First-principles data

Crystal & Space group & System & Theory & CBM depth below vacuum [eV] \\
\hline
K5AuP2 & R-3m & (11-20) surface, 13.9 Å film & DFT (r2SCAN) & 1.98 \\